{"formula": "Pt8Zn4SiGe3", "sg": "Cm", "xc": "MACE-MPA-0 (machine-learned potential)", "vt (polycrystal) [km/s]": 1.654, "Debye characteristic temperature from elastic data [K]": 216.9}
{"formula": "Co4FePtNi12", "sg": "P-1", "xc": "EAM (force field)", "vt (polycrystal) [km/s]": 2.739, "Debye characteristic temperature from elastic data [K]": 409.8}
{"formula": "NaLi2Ca6N3Te3", "sg": "C2/m", "xc": "PET-OMAD-S+D3(BJ) (machine-learned potential)", "vt (polycrystal) [km/s]": 3.509, "Debye characteristic temperature from elastic data [K]": 429.3}
{"formula": "YLu3Ni16Cd4", "sg": "P-43m", "xc": "MACE-MPA-0 (machine-learned potential)", "vt (polycrystal) [km/s]": 2.397, "Debye characteristic temperature from elastic data [K]": 329.1}
{"formula": "Ta3Ti3WCo5", "sg": "Imm2", "xc": "MACE-MPA-0 (machine-learned potential)", "vt (polycrystal) [km/s]": 1.867, "Debye characteristic temperature from elastic data [K]": 259.2}
{"formula": "Hf4PdPtNi2Si4", "sg": "Pm", "xc": "HSE06", "vt (polycrystal) [km/s]": 2.855, "Debye characteristic temperature from elastic data [K]": 367.1}
{"formula": "KMgSbBr5Cl", "sg": "P1", "xc": "PET-OMat-S (machine-learned potential)", "vt (polycrystal) [km/s]": 1.297, "Debye characteristic temperature from elastic data [K]": 131.4}
{"formula": "NiPt7Cu", "sg": "Imm2", "xc": "EAM (force field)", "vt (polycrystal) [km/s]": 1.924, "Debye characteristic temperature from elastic data [K]": 267.9}